Crystal	System	Method	Remark	Result
bare Cu(111) surface	ordered monolayer of the carboxylic acid C19H38O2 (R-COOH → RCOO* + ½ H2, R = octadecyl), 3.64 molecules per nm², 1 per cell	BEEF-vdW on rev-vdW-DF2 geometries	this kind of calculation missed its lab check; such changes were mostly too negative	ΔWF upon coating -0.75 eV
bare α-Al2O3(0001) slab	ordered monolayer of the thiol C11H24S (R-SH → RS* + H*, R = undecyl, H* on a surface anion), 3.41 molecules per nm², 2 per cell	rev-vdW-DF2	this kind of calculation missed its lab check; such changes were mostly too negative	Φ_coated − Φ_uncoated (step in E_vac at zero band bending) 0.93 eV